Relaxed structures from a DFT study of Ta at the coincidence interface of Ru(0001) with N-terminated wurtzite AlN(000-1)

They can include metastable forms and reference structures, such as a clean host or a free molecule. Learned potentials proposed many of the starting structures, and made any amorphous part.

A periodic cell (Al36N36Ru83Ta), relaxed in r2SCAN with the first 30 atoms held:
156
Lattice="8.1129 4.684 0 -8.1129 4.684 0 0 0 25.2926" pbc="T T T"
N 0.906 1.561 21.113
N -1.788 3.129 21.113
N 3.62 3.129 21.113
N -4.504 4.696 21.113
N 0.905 4.696 21.113
N 6.314 4.696 21.113
N -1.799 6.245 21.113
N 3.61 6.245 21.113
N 0.916 7.813 21.113
Al -2.707 1.585 21.735
Al 2.702 1.585 21.735
Al -5.381 3.128 21.735
Al 0.028 3.128 21.735
Al -2.707 4.673 21.735
Al 2.701 4.673 21.735
Al -0.002 6.269 21.735
Al -2.676 7.812 21.735
Al -0.003 9.357 21.735
Ru 0.454 0.797 24.233
Ru -3.598 3.129 24.205
Ru -0.901 3.12 24.233
Ru 1.81 3.129 24.205
Ru 4.508 3.12 24.233
Ru -4.94 5.469 24.233
Ru -2.25 5.481 24.233
Ru 0.469 5.469 24.233
Ru 3.159 5.481 24.233
Ru 5.878 5.469 24.233
Ru -0.894 7.813 24.205
Ru 1.803 7.804 24.233
Ru -0.893 1.567 1.02
Ru 1.833 1.574 1.01
Ru -4.958 3.887 1.016
Ru -2.261 3.928 1.016
Ru 0.452 3.887 1.011
Ru 3.147 3.927 1.011
Ru 5.86 3.888 1.016
Ru -3.597 6.251 1.02
Ru -0.872 6.256 1.015
Ru 1.812 6.251 1.02
Ru 4.538 6.256 1.015
Ru 0.444 8.611 1.016
Ru 0.465 0.796 3.127
Ru -3.597 3.13 3.133
Ru -0.9 3.129 3.127
Ru 1.811 3.129 3.148
Ru 4.506 3.129 3.127
Ru -4.947 5.465 3.127
Ru -2.24 5.478 3.131
Ru 0.463 5.463 3.126
Ru 3.168 5.477 3.128
Ru 5.871 5.464 3.13
Ru -0.893 7.813 3.132
Ru 1.803 7.813 3.13
Ru -0.892 1.567 5.281
Ru 1.811 1.567 5.273
Ru -4.951 3.907 5.271
Ru -2.248 3.91 5.272
Ru 0.457 3.909 5.271
Ru 3.162 3.91 5.272
Ru 5.868 3.91 5.27
Ru -3.598 6.252 5.281
Ru -0.894 6.252 5.271
Ru 1.81 6.25 5.281
Ru 4.517 6.253 5.273
Ru 0.458 8.592 5.27
Ru 0.448 0.778 7.407
Ru -3.598 3.13 7.415
Ru -0.883 3.127 7.409
Ru 1.811 3.13 7.428
Ru 4.528 3.124 7.406
Ru -4.952 5.482 7.408
Ru -2.252 5.465 7.419
Ru 0.458 5.484 7.406
Ru 3.156 5.463 7.409
Ru 5.867 5.48 7.419
Ru -0.894 7.813 7.423
Ru 1.82 7.81 7.419
Ru -0.884 1.571 9.55
Ru 1.774 1.587 9.522
Ru -4.946 3.941 9.532
Ru -2.222 3.891 9.533
Ru 0.494 3.932 9.522
Ru 3.165 3.869 9.522
Ru 5.874 3.945 9.534
Ru -0.926 6.241 9.534
Ru 4.488 6.241 9.533
Ru 0.486 8.57 9.534
Ru 1.81 6.242 9.55
Ru -3.604 6.256 9.55
Ru -3.599 3.132 11.537
Ru -0.895 7.816 11.547
Ru 0.373 0.658 11.601
Ru -0.743 3.119 11.573
Ru 4.671 3.117 11.601
Ru -2.32 5.339 11.598
Ru 3.082 5.345 11.574
Ru -5.018 5.609 11.574
Ru 0.391 5.614 11.602
Ru 5.792 5.606 11.599
Ru 1.964 7.811 11.597
Ta 1.808 3.133 12.1
N 0.01 0.018 13.701
N -2.679 1.547 13.682
N 2.678 1.635 13.666
N 0.081 3.124 13.666
N 5.404 3.125 13.701
N 2.67 4.629 13.666
N -2.69 4.716 13.681
N 0.015 6.244 13.701
N 2.685 7.807 13.682
Al -1.782 3.132 14.194
Al -4.51 4.701 14.193
Al 6.322 4.68 14.238
Al 3.608 6.238 14.194
Al -1.79 6.261 14.238
Al 0.897 7.814 14.237
Al 0.882 1.521 14.311
Al 3.666 3.13 14.311
Al 0.88 4.736 14.311
N -1.788 3.13 16.111
N -4.505 4.696 16.111
N 6.321 4.683 16.148
N 3.61 6.244 16.112
N -1.792 6.257 16.148
N 0.901 7.813 16.148
N 0.91 1.569 16.18
N 3.611 3.129 16.18
N 0.909 4.688 16.18
Al -2.697 1.568 16.705
Al -5.401 3.128 16.704
Al -0.002 3.128 16.746
Al -2.698 4.69 16.705
Al 2.716 4.698 16.746
Al -5.397 6.244 16.746
Al 0.002 6.26 16.743
Al -2.687 7.812 16.743
Al 0.002 9.365 16.743
N 0.006 0.003 18.634
N -2.699 1.571 18.611
N 2.713 1.565 18.635
N -5.397 3.128 18.611
N 0.005 3.128 18.635
N 5.419 3.129 18.635
N -2.699 4.686 18.611
N 2.713 4.692 18.635
N 0.006 6.254 18.634
Al 0.907 1.563 19.217
Al -1.797 3.129 19.212
Al 3.618 3.129 19.217
Al -4.499 4.688 19.212
Al 0.906 4.694 19.217
Al 6.314 4.696 19.214
Al -1.799 6.245 19.214
Al 3.614 6.253 19.212
Al 0.916 7.813 19.214

A periodic cell (Al36N36Ru83Ta), relaxed in r2SCAN with the first 30 atoms held:
156
Lattice="8.1129 4.684 0 -8.1129 4.684 0 0 0 25.2926" pbc="T T T"
N 0.906 1.561 21.113
N -1.788 3.129 21.113
N 3.62 3.129 21.113
N -4.504 4.696 21.113
N 0.905 4.696 21.113
N 6.314 4.696 21.113
N -1.799 6.245 21.113
N 3.61 6.245 21.113
N 0.916 7.813 21.113
Al -2.707 1.585 21.735
Al 2.702 1.585 21.735
Al -5.381 3.128 21.735
Al 0.028 3.128 21.735
Al -2.707 4.673 21.735
Al 2.701 4.673 21.735
Al -0.002 6.269 21.735
Al -2.676 7.812 21.735
Al -0.003 9.357 21.735
Ru 0.454 0.797 24.233
Ru -3.598 3.129 24.205
Ru -0.901 3.12 24.233
Ru 1.81 3.129 24.205
Ru 4.508 3.12 24.233
Ru -4.94 5.469 24.233
Ru -2.25 5.481 24.233
Ru 0.469 5.469 24.233
Ru 3.159 5.481 24.233
Ru 5.878 5.469 24.233
Ru -0.894 7.813 24.205
Ru 1.803 7.804 24.233
Ru -0.89 1.564 1.016
Ru 1.831 1.568 1.012
Ru -4.957 3.886 1.015
Ru -2.26 3.925 1.014
Ru 0.452 3.886 1.014
Ru 3.15 3.925 1.013
Ru 5.861 3.886 1.015
Ru -3.596 6.249 1.018
Ru 1.812 6.248 1.018
Ru -0.87 6.253 1.014
Ru 4.538 6.254 1.013
Ru 0.445 8.61 1.012
Ru 0.466 0.787 3.143
Ru -3.596 3.125 3.131
Ru -0.897 3.126 3.124
Ru 1.813 3.125 3.128
Ru 4.511 3.126 3.127
Ru -4.945 5.457 3.126
Ru -2.237 5.472 3.128
Ru 0.464 5.458 3.127
Ru 3.171 5.472 3.128
Ru 5.873 5.457 3.126
Ru -0.892 7.81 3.128
Ru 1.807 7.81 3.124
Ru -0.891 1.56 5.265
Ru 1.812 1.559 5.269
Ru -4.948 3.902 5.277
Ru -2.244 3.903 5.268
Ru 0.461 3.9 5.275
Ru 3.168 3.903 5.267
Ru 5.869 3.903 5.276
Ru -3.594 6.245 5.263
Ru -0.892 6.24 5.266
Ru 1.815 6.243 5.261
Ru 4.517 6.243 5.269
Ru 0.462 8.584 5.27
Ru 0.455 0.769 7.424
Ru -3.594 3.119 7.424
Ru -0.878 3.123 7.399
Ru 1.814 3.129 7.398
Ru 4.528 3.117 7.421
Ru -4.938 5.46 7.401
Ru -2.249 5.455 7.409
Ru 0.465 5.469 7.413
Ru 3.161 5.457 7.412
Ru 5.864 5.459 7.401
Ru -0.9 7.803 7.397
Ru 1.835 7.798 7.395
Ru 1.789 1.545 9.499
Ru -0.884 1.554 9.526
Ru -4.945 3.937 9.548
Ru -2.213 3.879 9.531
Ru 0.47 3.916 9.532
Ru 3.192 3.881 9.531
Ru 5.884 3.933 9.545
Ru -3.585 6.242 9.546
Ru -0.912 6.222 9.518
Ru 1.821 6.237 9.546
Ru 4.489 6.231 9.532
Ru 0.483 8.566 9.518
Ru -3.572 3.128 11.544
Ru 1.812 3.106 11.537
Ru -0.927 7.75 11.544
Ru -0.732 3.115 11.604
Ru 4.652 3.121 11.606
Ru -2.313 5.33 11.603
Ru 3.084 5.322 11.611
Ru -5.018 5.59 11.588
Ru 0.4 5.581 11.59
Ru 5.783 5.578 11.608
Ru 1.989 7.778 11.612
Ta 0.365 0.577 11.791
N -2.69 1.562 13.69
N 2.694 1.567 13.698
N -0.011 3.128 13.714
N 5.4 3.137 13.692
N -2.701 4.716 13.683
N 2.711 4.718 13.691
N 0.008 6.265 13.673
N 2.687 7.813 13.701
N 0.036 0.087 13.775
Al -1.809 3.139 14.24
Al 3.604 3.143 14.235
Al -4.509 4.694 14.235
Al 0.902 4.706 14.232
Al -1.8 6.263 14.239
Al 3.613 6.264 14.24
Al 6.306 4.7 14.26
Al 0.906 7.821 14.254
Al 0.931 1.642 14.369
N 3.604 3.137 16.146
N -4.503 4.696 16.147
N 0.905 4.698 16.144
N -1.796 6.264 16.146
N 3.614 6.264 16.149
N 0.913 1.592 16.221
N -1.806 3.139 16.151
N 6.314 4.695 16.16
N 0.9 7.821 16.157
Al 0.001 0.01 16.744
Al -2.702 1.576 16.733
Al -5.405 3.136 16.729
Al 5.41 3.136 16.729
Al -2.702 4.7 16.727
Al 2.708 4.701 16.725
Al 0.004 6.259 16.73
Al 2.726 1.575 16.752
Al -0.007 3.155 16.751
N 0.004 0.009 18.638
N -2.699 1.574 18.632
N 2.716 1.574 18.642
N -5.402 3.134 18.629
N 0.003 3.14 18.642
N 5.415 3.133 18.629
N -2.7 4.695 18.628
N 2.709 4.694 18.627
N 0.004 6.257 18.63
Al 0.906 1.571 19.211
Al -1.797 3.135 19.215
Al 3.616 3.136 19.215
Al -4.501 4.695 19.215
Al 0.907 4.7 19.215
Al 6.313 4.697 19.213
Al -1.799 6.253 19.211
Al 3.609 6.253 19.211
Al 0.91 7.816 19.213

A periodic cell (Al36N36Ru83Ta), relaxed in r2SCAN with the first 30 atoms held:
156
Lattice="8.1129 4.684 0 -8.1129 4.684 0 0 0 25.2926" pbc="T T T"
N 0.906 1.561 21.113
N -1.788 3.129 21.113
N 3.62 3.129 21.113
N -4.504 4.696 21.113
N 0.905 4.696 21.113
N 6.314 4.696 21.113
N -1.799 6.245 21.113
N 3.61 6.245 21.113
N 0.916 7.813 21.113
Al -2.707 1.585 21.735
Al 2.702 1.585 21.735
Al -5.381 3.128 21.735
Al 0.028 3.128 21.735
Al -2.707 4.673 21.735
Al 2.701 4.673 21.735
Al -0.002 6.269 21.735
Al -2.676 7.812 21.735
Al -0.003 9.357 21.735
Ru 0.454 0.797 24.233
Ru -3.598 3.129 24.205
Ru -0.901 3.12 24.233
Ru 1.81 3.129 24.205
Ru 4.508 3.12 24.233
Ru -4.94 5.469 24.233
Ru -2.25 5.481 24.233
Ru 0.469 5.469 24.233
Ru 3.159 5.481 24.233
Ru 5.878 5.469 24.233
Ru -0.894 7.813 24.205
Ru 1.803 7.804 24.233
Ru -0.888 1.567 1.019
Ru 1.839 1.572 1.015
Ru -4.952 3.889 1.016
Ru -2.254 3.928 1.021
Ru 0.457 3.889 1.017
Ru 3.154 3.928 1.017
Ru 5.865 3.889 1.016
Ru -3.592 6.251 1.018
Ru -0.865 6.255 1.015
Ru 1.817 6.251 1.019
Ru 4.544 6.256 1.015
Ru 0.45 8.612 1.017
Ru 0.478 0.793 3.131
Ru -3.585 3.13 3.141
Ru -0.889 3.131 3.136
Ru 1.825 3.13 3.134
Ru 4.52 3.132 3.129
Ru -4.933 5.465 3.134
Ru -2.228 5.478 3.138
Ru 0.472 5.465 3.133
Ru 3.18 5.478 3.13
Ru 5.882 5.467 3.134
Ru -0.88 7.816 3.133
Ru 1.815 7.814 3.13
Ru -0.878 1.558 5.261
Ru 1.829 1.567 5.274
Ru -4.941 3.917 5.266
Ru -2.229 3.912 5.298
Ru 0.483 3.918 5.264
Ru 3.181 3.911 5.275
Ru 5.883 3.911 5.273
Ru 4.533 6.242 5.267
Ru -3.59 6.256 5.263
Ru -0.868 6.255 5.267
Ru 1.828 6.253 5.269
Ru 0.476 8.595 5.275
Ru 0.481 0.787 7.421
Ru -3.592 3.125 7.399
Ru -0.847 3.119 7.391
Ru 1.834 3.128 7.425
Ru 4.549 3.13 7.423
Ru -4.924 5.479 7.426
Ru -2.228 5.487 7.402
Ru 0.484 5.479 7.425
Ru 3.178 5.471 7.423
Ru 5.892 5.484 7.424
Ru -0.872 7.819 7.422
Ru 1.843 7.809 7.426
Ru 1.813 1.559 9.547
Ru 3.216 3.892 9.547
Ru 5.899 3.941 9.546
Ru -0.872 6.256 9.544
Ru 0.514 8.575 9.548
Ru -0.86 1.543 9.563
Ru -4.936 3.948 9.559
Ta -2.197 3.89 9.593
Ru 0.515 3.948 9.554
Ru 4.515 6.224 9.556
Ru -3.585 6.265 9.569
Ru 1.84 6.259 9.565
Ru 0.418 0.657 11.62
Ru -3.572 3.125 11.611
Ru 1.871 3.123 11.565
Ru 4.693 3.138 11.62
Ru 3.113 5.351 11.613
Ru -4.986 5.594 11.621
Ru 0.411 5.591 11.616
Ru 5.829 5.605 11.622
Ru -0.858 7.811 11.559
Ru 1.978 7.804 11.632
Ru -0.659 3.089 11.661
Ru -2.285 5.381 11.655
N -0.012 0.021 13.689
N -0.034 3.126 13.748
N 5.374 3.12 13.7
N -2.722 4.69 13.695
N 2.693 4.702 13.684
N -5.41 6.235 13.689
N -0.007 6.233 13.692
N 5.406 6.238 13.689
N 2.656 7.804 13.71
Al 3.586 3.126 14.244
Al -4.526 4.677 14.249
Al 6.295 4.68 14.244
Al -1.821 6.247 14.246
Al 3.591 6.254 14.243
Al 0.871 7.81 14.249
Al 0.891 1.57 14.252
Al -1.823 3.126 14.253
Al 0.889 4.683 14.255
N 3.6 6.252 16.149
N 0.897 1.565 16.156
N -1.823 3.126 16.16
N 3.589 3.127 16.151
N -4.517 4.683 16.153
N 0.897 4.687 16.159
N 6.302 4.684 16.15
N -1.811 6.251 16.151
N 0.881 7.811 16.155
Al -0.009 0.005 16.732
Al 2.697 1.563 16.732
Al -0.011 3.126 16.724
Al 5.397 3.126 16.727
Al -2.715 4.688 16.731
Al 2.698 4.69 16.732
Al -0.01 6.248 16.732
Al 5.4 6.247 16.731
Al 2.691 7.809 16.726
N -0.003 0.004 18.632
N -2.707 1.566 18.632
N 2.703 1.567 18.632
N -5.41 3.126 18.629
N -0.001 3.127 18.629
N 5.408 3.127 18.629
N -2.708 4.688 18.632
N 2.703 4.688 18.632
N -0.003 6.251 18.633
Al 0.899 1.564 19.209
Al -1.801 3.127 19.208
Al 3.608 3.127 19.21
Al -4.51 4.69 19.21
Al 0.899 4.691 19.209
Al 6.307 4.691 19.21
Al -1.806 6.248 19.21
Al 3.603 6.248 19.21
Al 0.903 7.811 19.209

A slab (Al36N36Ru84Ta, net moment 0.6 μB), relaxed in r2SCAN with the first 30 atoms held:
157
Lattice="8.1129 4.684 0 -8.1129 4.684 0 0 0 36.14" pbc="T T F"
N 0.907 1.561 13.848
N -1.787 3.129 13.848
N 3.621 3.129 13.848
N -4.502 4.696 13.848
N 0.906 4.696 13.848
N 6.315 4.696 13.848
N -1.798 6.245 13.848
N 3.611 6.245 13.848
N 0.917 7.813 13.848
Al -2.706 1.585 14.47
Al 2.703 1.585 14.47
Al -5.38 3.128 14.47
Al 0.029 3.128 14.47
Al -2.706 4.672 14.47
Al 2.702 4.672 14.47
Al -0.001 6.269 14.47
Al -2.675 7.812 14.47
Al -0.002 9.356 14.47
Ru -3.597 3.128 16.94
Ru 1.811 3.128 16.94
Ru -0.893 7.812 16.94
Ru 0.455 0.797 16.967
Ru -0.9 3.12 16.967
Ru 4.509 3.12 16.967
Ru -4.939 5.469 16.967
Ru -2.249 5.481 16.967
Ru 0.47 5.468 16.967
Ru 3.16 5.481 16.967
Ru 5.879 5.468 16.967
Ru 1.804 7.804 16.967
Ta -6.301 4.69 5.37
N -5.478 3.264 6.324
N -7.948 4.69 6.324
N -5.478 6.116 6.324
N -2.687 1.582 6.549
N 0.001 3.142 6.538
N -2.68 4.69 6.538
N 2.696 4.69 6.549
N 0.001 6.238 6.538
N -2.687 7.798 6.55
Al -1.779 3.154 6.915
Al 3.639 3.173 6.908
Al 0.881 4.69 6.914
Al 6.268 4.69 6.909
Al -1.779 6.225 6.915
Al 3.639 6.207 6.908
Al 0.823 1.719 7.131
Al -4.324 4.69 7.131
Al 0.823 7.661 7.131
N -1.794 3.129 8.937
N 3.594 3.092 8.861
N 0.909 4.69 8.937
N 6.36 4.69 8.862
N -1.795 6.251 8.937
N 3.594 6.287 8.861
N 0.92 1.549 8.962
N -4.519 4.69 8.962
N 0.921 7.83 8.962
Al -2.692 1.574 9.392
Al 2.706 4.689 9.39
Al -2.692 7.806 9.392
Al -0.002 0.005 9.512
Al 2.718 1.577 9.512
Al -5.394 3.12 9.512
Al -0.005 3.154 9.453
Al -2.667 4.689 9.453
Al -0.006 6.227 9.453
N -2.702 1.56 11.349
N 5.414 3.137 11.349
N 2.722 4.688 11.348
N 0.005 0.004 11.402
N 2.713 1.572 11.402
N -5.396 3.126 11.402
N 0.012 3.126 11.384
N -2.7 4.688 11.384
N 0.009 6.256 11.384
Al 0.905 1.571 11.94
Al -1.795 3.122 11.91
Al 3.624 3.141 11.923
Al -4.492 4.693 11.94
Al 0.916 4.693 11.91
Al 6.303 4.693 11.923
Al 3.62 6.236 11.923
Al -1.8 6.255 11.911
Al 0.91 7.806 11.94
Ru -0.892 1.567 19.045
Ru 1.835 1.572 19.042
Ru -4.957 3.888 19.042
Ru -2.259 3.928 19.042
Ru 0.452 3.888 19.043
Ru 3.149 3.928 19.042
Ru 5.861 3.888 19.043
Ru -3.596 6.251 19.045
Ru -0.87 6.255 19.042
Ru 1.812 6.251 19.045
Ru 4.539 6.255 19.042
Ru 0.445 8.612 19.042
Ru 0.465 0.794 21.161
Ru -3.597 3.129 21.162
Ru -0.903 3.13 21.161
Ru 1.812 3.128 21.162
Ru 4.506 3.13 21.161
Ru -4.946 5.462 21.161
Ru -2.239 5.478 21.161
Ru 0.463 5.462 21.161
Ru 3.17 5.478 21.161
Ru 5.871 5.462 21.161
Ru -0.893 7.813 21.162
Ru 1.802 7.814 21.161
Ru -0.893 1.567 23.307
Ru 1.813 1.567 23.308
Ru -4.951 3.908 23.307
Ru -2.246 3.91 23.308
Ru 0.458 3.908 23.307
Ru 3.162 3.91 23.308
Ru 5.867 3.908 23.307
Ru -3.598 6.251 23.307
Ru -0.892 6.252 23.308
Ru 1.811 6.251 23.307
Ru 4.517 6.252 23.308
Ru 0.458 8.594 23.308
Ru 0.459 0.785 25.447
Ru -3.597 3.129 25.447
Ru -0.891 3.129 25.447
Ru 1.811 3.129 25.447
Ru 4.517 3.129 25.447
Ru -4.95 5.472 25.447
Ru -2.246 5.47 25.447
Ru 0.459 5.472 25.447
Ru 3.163 5.47 25.447
Ru 5.867 5.472 25.447
Ru -0.893 7.813 25.447
Ru 1.813 7.813 25.447
Ru -0.89 1.569 27.58
Ru 1.814 1.569 27.581
Ru -4.947 3.911 27.581
Ru -2.242 3.911 27.581
Ru 0.462 3.911 27.581
Ru 3.166 3.911 27.581
Ru 5.871 3.911 27.581
Ru -3.595 6.253 27.58
Ru -0.89 6.253 27.581
Ru 1.814 6.253 27.58
Ru 4.519 6.253 27.581
Ru 0.462 8.595 27.581
Ru 0.463 0.789 29.626
Ru -3.595 3.13 29.626
Ru -0.89 3.131 29.626
Ru 1.814 3.13 29.626
Ru 4.518 3.131 29.626
Ru -4.946 5.472 29.626
Ru -2.241 5.473 29.626
Ru 0.462 5.472 29.626
Ru 3.167 5.473 29.626
Ru 5.871 5.472 29.626
Ru -0.89 7.814 29.626
Ru 1.814 7.815 29.626

A slab (Al36N36Ru83Ta, net moment 5.8 μB), relaxed in r2SCAN with the first 30 atoms held:
156
Lattice="8.1129 4.684 0 -8.1129 4.684 0 0 0 36.14" pbc="T T F"
N 0.907 1.561 13.848
N -1.787 3.129 13.848
N 3.621 3.129 13.848
N -4.502 4.696 13.848
N 0.906 4.696 13.848
N 6.315 4.696 13.848
N -1.798 6.245 13.848
N 3.611 6.245 13.848
N 0.917 7.813 13.848
Al -2.706 1.585 14.47
Al 2.703 1.585 14.47
Al -5.38 3.128 14.47
Al 0.029 3.128 14.47
Al -2.706 4.672 14.47
Al 2.702 4.672 14.47
Al -0.001 6.269 14.47
Al -2.675 7.812 14.47
Al -0.002 9.356 14.47
Ru -3.597 3.128 16.94
Ru 1.811 3.128 16.94
Ru -0.893 7.812 16.94
Ru 0.455 0.797 16.967
Ru -0.9 3.12 16.967
Ru 4.509 3.12 16.967
Ru -4.939 5.469 16.967
Ru -2.249 5.481 16.967
Ru 0.47 5.468 16.967
Ru 3.16 5.481 16.967
Ru 5.879 5.468 16.967
Ru 1.804 7.804 16.967
N 0.009 0.007 6.501
N -2.695 4.691 6.499
N 2.713 4.691 6.501
N -2.696 1.568 6.647
N 2.713 1.569 6.646
N -5.4 3.13 6.646
N 0.009 3.13 6.647
N 5.418 3.13 6.646
N 0.009 6.252 6.647
Al 0.874 1.506 6.974
Al -1.83 3.192 6.972
Al 3.578 3.192 6.973
Al -4.426 4.691 6.971
Al 0.983 4.691 6.973
Al 6.391 4.691 6.973
Al -1.83 6.189 6.973
Al 3.579 6.19 6.974
Al 0.874 7.876 6.973
N 0.917 1.58 8.921
N -1.786 3.117 8.92
N 3.622 3.117 8.921
N -4.513 4.691 8.919
N 0.896 4.691 8.921
N 6.305 4.691 8.921
N -1.787 6.264 8.92
N 3.622 6.264 8.921
N 0.918 7.801 8.92
Al 0.009 0.006 9.428
Al -2.696 4.69 9.429
Al 2.713 4.69 9.429
Al -2.696 1.569 9.467
Al 2.713 1.569 9.466
Al -5.399 3.13 9.466
Al 0.009 3.129 9.467
Al 5.418 3.13 9.467
Al 0.008 6.253 9.467
N 0.008 0.005 11.363
N -2.696 1.57 11.383
N 2.712 1.57 11.383
N -5.398 3.129 11.383
N 0.011 3.129 11.383
N 5.419 3.129 11.383
N -2.696 4.689 11.363
N 2.712 4.689 11.364
N 0.008 6.254 11.383
Al 0.908 1.563 11.927
Al -1.792 3.131 11.928
Al 3.617 3.131 11.928
Al -4.498 4.693 11.928
Al 0.911 4.694 11.928
Al 6.32 4.694 11.928
Al -1.797 6.247 11.928
Al 3.612 6.247 11.928
Al 0.912 7.816 11.927
Ru -0.892 1.567 19.046
Ru 1.835 1.573 19.042
Ru -4.957 3.887 19.043
Ru -2.26 3.928 19.043
Ru 0.454 3.886 19.043
Ru 3.148 3.927 19.042
Ru 5.861 3.887 19.043
Ru -3.596 6.251 19.046
Ru -0.869 6.256 19.043
Ru 1.812 6.251 19.046
Ru 4.539 6.256 19.043
Ru 0.445 8.612 19.043
Ru 0.465 0.796 21.161
Ru -3.597 3.129 21.163
Ru -0.902 3.128 21.161
Ru 1.812 3.128 21.177
Ru 4.506 3.128 21.161
Ru -4.945 5.463 21.161
Ru -2.239 5.479 21.161
Ru 0.464 5.462 21.161
Ru 3.168 5.479 21.161
Ru 5.872 5.463 21.16
Ru -0.892 7.812 21.163
Ru 1.802 7.812 21.16
Ru -0.893 1.566 23.313
Ru 1.813 1.567 23.309
Ru -4.95 3.907 23.307
Ru -2.247 3.91 23.306
Ru 0.458 3.908 23.309
Ru 3.162 3.91 23.309
Ru 5.868 3.907 23.307
Ru -3.597 6.25 23.313
Ru -0.891 6.252 23.307
Ru 1.811 6.25 23.313
Ru 4.518 6.253 23.308
Ru 0.457 8.594 23.307
Ru 0.452 0.786 25.439
Ru -3.597 3.129 25.446
Ru -0.893 3.122 25.439
Ru 4.52 3.122 25.439
Ru -4.942 5.474 25.439
Ru 0.465 5.477 25.439
Ru 3.159 5.475 25.439
Ru -0.892 7.813 25.445
Ru 1.812 3.129 25.463
Ru -2.246 5.47 25.451
Ru 5.869 5.472 25.451
Ru 1.813 7.811 25.451
Ru -0.885 1.572 27.596
Ru 1.815 1.572 27.585
Ru -4.947 3.907 27.576
Ru -2.244 3.915 27.575
Ru 0.465 3.909 27.585
Ru 3.165 3.91 27.585
Ru 5.875 3.915 27.576
Ru 1.815 6.248 27.597
Ru -3.598 6.256 27.597
Ru -0.893 6.253 27.576
Ru 4.525 6.254 27.576
Ru 0.464 8.591 27.576
Ru 0.438 0.76 29.642
Ru -3.593 3.13 29.636
Ru -0.927 3.123 29.642
Ru 4.557 3.123 29.642
Ru -4.921 5.445 29.641
Ru -2.238 5.472 29.63
Ru 0.452 5.507 29.642
Ru 3.181 5.509 29.642
Ru 5.869 5.47 29.63
Ru -0.89 7.815 29.637
Ru 1.815 7.818 29.63
Ta 1.815 3.131 29.729
